HISS predicts that a defect pair of a C-for-O substitution and K in an interstitial position in alpha-quartz O₂Si in P3₂21, No. 154 (net spin 2 μB at charge +1 and 1 μB at charge 0, in a metastable form at charge +1) (remark: this method missed its lab check) has a transition level above valence band (+1/0) of 2.95 eV and a transition level below conduction band (+1/0) of 6.02 eV.

LAK on r2SCAN geometries predicts that an O atom (bonded to 2 In and 1 Ga at 1.90 to 2.14 Å) in amorphous InGaZnO₄ quenched at 3 K/ps (defect-free, quenched sample 6) (remark: such values missed their lab check; a learned potential made the glass) has a quadrupole coupling C_Q of ¹⁷O of 3.40 MHz.

hybrid DFT (HSE06) gives a Ga dangling bond (backed by three As) with added F near the interface of HfO2 on GaAs(110) (0.9 Å into the GaAs from interface 2, the lower (110) face of GaAs against HfO2) (remark: one site in one model; the site was built around H, so may be tight; a lower structure may be missing; the passivant also bonds to other atoms; not checked against measurements) a passivation reaction energy (negative if exothermic) exchanging atoms with F2 molecules (Fermi level at mid-gap of GaAs) of -4.08 eV and a passivation reaction energy (negative if exothermic) from HF, releasing 1/2 H2 (Fermi level at mid-gap of GaAs) of -1.18 eV.

DFT (PBEsol) predicts that randomly placed Co atoms on Al sites in Al in Fm-3m (12.0 per 100 lattice sites, begun with parallel moments) has a shortest distance from Co to the nearest Co of 2.79 Å, a shortest distance from Co to the nearest Al of 2.41 Å and a shortest distance from Al to the nearest Al of 2.52 Å.

transition-state theory on HSE06-D3(BJ)//r2SCAN+rVV10 with a CCSD(T) cluster correction gives the reaction O-H* + O-InMe2* → (O)2InMe* + CH4 (later ligand exchange; following O-H* + InMe3 → O-InMe2* + CH4; the grafted In is bonded to one O and one OH of the surface) on Si(100)-(2×1) fully terminated by H–Si–Si–OH dimers, all oriented the same way along the row (1.18 nm² cell) (remark: r2SCAN+rVV10 missed its lab check on barriers) a log10 of the rate constant of crossing the barrier in s⁻¹ (100 °C) of -3.5, a log10 of the rate constant of crossing the barrier in s⁻¹ (200 °C) of -0.1, a log10 of the rate constant of crossing the barrier in s⁻¹ (300 °C) of 2.1 and a log10 of the rate constant of crossing the barrier in s⁻¹ (400 °C) of 3.7.

LAK on r2SCAN geometries predicts that an O atom (bonded to 1 Ga and 2 Zn; 3.75 Å from the defect) at interstitial H (charge -1; as a hydroxyl; nearest metals Zn at 2.5 Å, Ga at 2.6 Å, Ga at 2.6 Å, Zn at 2.7 Å and Zn at 2.9 Å) in amorphous GaZnO_x (Ga/Zn = 1/1) (remark: such values missed their lab check; a learned potential made the glass; metals trap two of the electrons) has a quadrupole coupling C_Q of ¹⁷O of 5.56 MHz.

r2SCAN with a full core hole predicts that an O atom (of a hydroxyl; neighbours Ga at 1.88 Å (which has 5 O), Zn at 1.96 Å (4 O); H at 1.002 Å; 1.0 Å from the defect) at interstitial H (charge +1; as a hydroxyl; nearest metals Zn at 2.3 Å, Ga at 2.3 Å, Zn at 2.8 Å, Ga at 2.9 Å and Ga at 3.0 Å) in amorphous mixed oxide of indium, gallium and zinc in the atomic proportions 1:3:2 (1 eV broadening, energy scale calibrated to ZnO's measured peak) (remark: such values missed their lab check; a learned potential made the glass; includes a lasting rearrangement of the glass) has an onset of the O K-edge absorption (where the cross-section reaches 0.25 Mb) of 534.03 eV, a centroid of the O K-edge absorption (over 528 to 548 eV) of 539.37 eV and a peak energy of the O K-edge absorption (the only peak) of 538.9 eV.

DD-PBE0 on HSE06 geometries predicts that a defect pair of a Sc-for-Al substitution and a N monovacancy in AlN (charge +2, spin 1/2, about Cs symmetry, nucleus: Al with 3 N at 1.82 to 1.84 Å, 3.25 Å from the atom with the most spin, mean of 2 alike) has a quadrupole coupling eQVzz/h of ²⁷Al of 23.8 MHz and a net spin on the atom (in its Voronoi cell) of 0.210 electrons.

r2SCAN ΔSCF predicts that a defect pair of a Ca-for-Y substitution and a Zr-for-Y substitution in cubic O₃Y₂ (charge 0, on the Y site with 6 O at 2.28 Å and the Y site with 6 O at 2.25 to 2.33 Å, atom: Zr with 6 O at 2.06 to 2.23 Å, part of the defect) (remark: such values missed their lab check, which had only other elements) has a core-level Zr 3d binding-energy shift (relative to Zr on Y's site at charge +1) of -0.36 eV, an initial-state part of the Zr 3d shift (relative to Zr on Y's site at charge +1) of -0.37 eV and a final-state (screening) part of the Zr 3d shift (relative to Zr on Y's site at charge +1) of 0.01 eV.

RPBE//rev-vdW-DF2 predicts that the dissociation of adsorbed AlBr₂ into adsorbed AlBr and Br on W(110) (remark: a bond is so stretched that an adsorbate may be little more than its pieces) has an activation barrier from the adsorbed reactant of 0.02 eV.

hybrid DFT (HSE06) predicts that a defect pair of a Si-for-Ga substitution and a Ga monovacancy in GaP (charge -1, spin 1/2, about C1 symmetry, nucleus: Ga with 4 P at 2.35 to 2.38 Å, 2.35 Å from the atom with the most spin) has a net spin on the atom (in its Voronoi cell) of 0.009 electrons, a net s spin on the atom (in its PAW sphere) of -0.003 electrons, a net p spin on the atom (in its PAW sphere) of -0.002 electrons and a net d spin on the atom (in its PAW sphere) of 0.010 electrons.

r2SCAN+rVV10 gives a ferroelectric Pca2_1 Hf₀.₅Zr₀.₅O₂(001) film sandwiched between Ti-terminated TiN(111) electrodes under short-circuit conditions (8 cation planes thick, ordered alloy, rock-salt TiN strained to fit the film, abrupt single-domain model, polarization counted from cubic fluorite, polarized from bottom to top, with one added H atom between cation planes 2 and 3 from the bottom, one per 79 Å², neutral cell, planes counted from the interface that the polarization points away from) (remark: not checked against measurements; the defect may be spread over several sites; the film became distorted at an interface) a defect-induced band shift relative to the Fermi level in cation plane 7 of -0.04 eV and a defect-induced band shift relative to the Fermi level in cation plane 8 of 0.00 eV.

LAK on r2SCAN geometries predicts that an O atom (bonded to 1 Ga and 3 Zn at 1.87 to 2.08 Å) in amorphous In-Ga-Zn oxide (In:Ga:Zn = 5:1:3) (defect-free, quenched sample 5) (remark: such values missed their lab check; a learned potential made the glass) has a quadrupole coupling C_Q of ¹⁷O of 2.73 MHz.

RPBE predicts that a regular Si-O bond near the interface of nitrided SiO2 on Si0.75Ge0.25(110) strained to Si (0.0 Å into the amorphous SiO2 from interface 1, total charge 0, reaction: among the atoms of Si-O + H2, a step that breaks H-H and forms Si-H and O-H) (remark: one path at one site in one model; not checked against measurements) has a reaction energy (final less initial state) of 1.23 eV.

rev-vdW-DF2 predicts that a single Ir-for-Si substitution 5.0 Å under the mixed Si–Ti termination of TiSi(210) (axes b < c < a) has a height of Ir above the clean surface's top atoms of -4.86 Å, a displacement of Ir from the lattice site of 0.14 Å, a distance from Ir to the nearest Si of 2.42 Å, a distance from Ir to the nearest Ti of 2.53 Å, a Bader charge of Ir of -2.01 e and a largest displacement of a host atom of 0.12 Å.

DD-PBE0 on HSE06 geometries predicts that a defect pair of a C-for-O substitution and a F-for-O substitution in ferroelectric orthorhombic HfO₂ (charge +2, spin 1/2, on the O site with 3 Hf at a mean 2.10 Å and the O site with 3 Hf at a mean 2.10 Å, about C1 symmetry, nucleus: Hf with 6 O at 2.09 to 2.30 Å and 1 C at 2.23 Å, 2.23 Å from the atom with the most spin) (remark: the electron may be partly the host's own) has a net spin on the atom (in its Voronoi cell) of 0.043 electrons.